DFT results

crystal	symmetry	system	functional	remark	result
hexagonal La₂O₃	-	substitutional N on the O site (NO), net spin 0 μB at charge +1 and 1 μB at charge 0, in a metastable form at charge 0	r2SCAN	one charge is never the lowest (negative U); the host also self-traps holes; such values missed their lab check	luminescence band width at 0 K for capture of a hole by the defect with charge 0 0.42 eV
amorphous GaZnO_x (Ga/Zn = 1/1)	-	O atom (bonded to 3 Ga; 2.68 Å from the defect) at an O vacancy holding two H (charge 0; as two H on metals; the missing O was bonded to 2 Ga and 1 Zn; nearest metals Ga at 1.7 Å, Ga at 2.9 Å, Ga at 3.1 Å, Zn at 3.6 Å and Ga at 3.7 Å)	r2SCAN	not checked against measurements; a learned potential made the glass; includes a lasting rearrangement of the glass; with the core hole its sign may differ	initial-state oxygen 1s core-electron binding energy minus its mean value in the film without defects 0.91 eV; initial-state O 1s core-level binding energy shift relative to the same atom in the defect-free structure 0.16 eV
hydroxylated α-Al₂O₃(0001) with a bridging OH density of 15.3 nm⁻²	-	band of the antisymmetric C-H stretch of CH3 bonded to Si (6 modes per cell) at the reacting site before the step O-SiMe3* + AlMe3 → O-AlMe2* + SiMe4 (earlier: SiMe3(NMe2) binds at O-H and loses NMe2 as HNMe2), 1.4 nm² cell	r2SCAN+rVV10	-	⟨d⟩ of the stretching bonds 1.095 Å; Cartesian harmonic force constant k coupling the two atoms along their bond 29.8 eV/Å²
amorphous In-Ga-Zn oxide (In:Ga:Zn = 3:1:2)	-	Ga atom (with a share of the trapped electrons; neighbours O at 1.88, 1.90 and 1.93 Å; nearest metal Zn at 2.41 Å; 2.97 Å from the defect) at interstitial H (charge -1; as a hydroxyl; nearest metals Ga at 2.3 Å, In at 2.6 Å, In at 2.8 Å, In at 2.8 Å and Ga at 3.0 Å)	HSE06 ΔSCF on r2SCAN geometries	not checked against measurements; a learned potential made the glass; it may ionize in a larger cell; metals trap two of the electrons, and in HSE06 such forms are almost never as stable as charge +1; without the cell's charged background, about 0.2 eV higher per unit of positive charge	Ga 2p core-level binding energy shift relative to the Ga average in the defect-free film -0.88 eV
Si_Sn point defect in unsupported puckered 2D SnSe	-	-	dielectric-dependent range-separated hybrid r2SCAN	-	stable charge state at midgap Fermi level 0.00 e; q_max (stable charge states) 2 e; lowest thermodynamically stable charge state 0.00 e
ordered Ga₀.₇₅Al₀.₂₅P	P4̄3m	substitutional Rh on the Ga site (RhGa), an ordered alloy	r2SCAN	-	nearest-neighbour Rh–P distance, charge state +2 2.28 Å; Rh displacement from the ideal lattice site, charge state +2 0.02 Å; nearest-neighbour Rh–P distance, charge state +1 2.30 Å; Rh displacement from the ideal lattice site, charge state +1 0.09 Å; nearest-neighbour Rh–P distance, charge state -2 2.30 Å; Rh displacement from the ideal lattice site, charge state -2 0.18 Å
gallium nitride (GaN)	-	complex of substitutional Be on the Ga site and a N vacancy (BeGa–VN), net spin 0 μB at charge +2 and 1 μB at charge +1	DD-r2SCAN	one charge is never the lowest (negative U); such values missed their lab check	vertical emission energy for radiative electron capture at charge state +2 1.31 eV; vertical absorption energy for exciting an electron from the defect at charge +1 to the conduction band 3.33 eV; photon energy of vertical emission on hole capture at charge +1, if radiative 0.36 eV; vertical photoionization energy for hole emission from charge state +2 2.38 eV
hafnium carbide (HfC)	Fm3̄m	La diffusion by exchange with a vacancy, on Hf's site, paired with a vacancy of Hf	r2SCAN	not checked against measurements; an upper bound; a lower path may be missing; activation energies built on it missed their lab check	activation energy for migration in three dimensions 4.83 eV; highest transition-state energy among the impurity hops, referenced to the ground-state impurity–vacancy complex 4.56 eV
bixbyite In₂O₃	Ia3̄	interstitial Si atom (Siᵢ), charge +4, no free-carrier scattering, 1e20 defects/cm³	HSE06 (partly with r2SCAN force constants) + T-matrix and Boltzmann transport	the same calculation in r2SCAN missed its lab check on dopants that give free carriers; the defect's scattering is probably a little low	κph at T = 200 K 11.4 W m-1 K-1; κph at T = 400 K 6.52 W m-1 K-1; κph at T = 600 K 4.87 W m-1 K-1
surface-hydroxylated m-ZrO₂(1̄11) (4.5 OH_br/nm²)	-	surface Zr atom (bonded to 6 O, and to O of the adsorbate; 1.3 Å below the adsorbate-free surface's top heavy atom) beside the adsorbed product of the step O-Hf(NEtMe)3* + H2O → O-Hf(NEtMe)2(OH)* + HNEtMe (earlier: Hf(NEtMe)4 binds at O-H and loses NEtMe as HNEtMe), coverage 0.75 per nm²	r2SCAN ΔSCF on r2SCAN+rVV10 geometries	its lab check passed, but had no case like this; the product may have lower forms; less sure, as electrons probably drifted into a level that the hole pulls down; less sure for a transition metal in a compound	zirconium 3d5/2 core-electron binding energy shift (ΔCEBE) from the same level in the substrate 0.29 eV; ΔBE_final(Zr 3d5/2) vs. substrate peak 0.10 eV
single Ni adatom on a bare TiO₂ anatase (101) slab	-	-	PBEsol	the same calculation in r2SCAN+rVV10 missed its lab check on barriers; the adatom is metastable, as it's lower once it enters or rearranges the surface; it may sink or react before it hops; it lies within the top layers, so is no ordinary adatom; assumes that the spin changes freely along the path	minimum activation energy for surface diffusion by hopping 1.178 eV; hopping diffusion barrier along the second easiest direction 1.652 eV
Al on Si's site near the interface of SiO2 on the polar faces of 4H-SiC	-	0.6 Å into the 4H-SiC from interface 1, the Si face, (0001), of 4H-SiC against SiO2, at a site bonded to 3 C + 1 O	TASK	one site in one model; the same calculation in HSE06 missed its lab check	Fermi level above the 4H-SiC VBM at which charge states 0 and -1 have equal formation energy 0.05 eV
interstitial O near the interface of Si4O5N2 on Si(001)	-	1.4 Å into the Si from interface 1, bonded to 2 Si at charge 0	HSE06	one site in one model; the defect moves or rebonds away from this site	net magnetic moment (spin only) in charge state 0 0.00 μ_B; nearest-neighbour distance of the O atom (O–Si), q = 0 1.631 Å; intrinsic atomic orbital (IAO) partial charge of O in charge state 0 -0.89 e
lithium interstitial in amorphous W₄N	-	relaxed from the largest voids, mean over sites	r2SCAN	this method missed its lab check; a learned potential made the glass; some hops don't start from their lowest state; single hops understate the barrier to diffusion	activation energy of the lowest-barrier elementary jump 1.51 eV; solution energy at the saddle point of the lowest-barrier hop, relative to bulk Li 1.68 eV
the reaction HCOOH* → COOH* + H* on Mo(110) precovered with 6.2 O per nm²	-	1.12 nm² cell	RPBE//rev-vdW-DF2	the barrier may be too high, as the path starts above the reactants' lowest state; the layer rearranges into a higher form than its reference, and a lower one may exist	activation barrier relative to the adsorbed reactant 0.35 eV
TaF adsorbed on Al-terminated Al₃Ta(110) precovered with 9.3 C per nm²	-	1.4 nm² cell	r2SCAN+rVV10//rev-vdW-DF2	the same calculation in rev-vdW-DF2 missed its lab check on clean surfaces; the surface itself rearranges; the layer rearranges into a lower form than its reference; an adsorbed state may be short-lived; the layer has a lower arrangement that the search missed; the search may have missed a lower arrangement of the layer; may include a further rebuilding of the surface	formation energy relative to Ta(s), HF(g) and H₂(g) -2.48 eV; coverage-induced change in adsorption energy from the clean surface (positive if weaker) -2.26 eV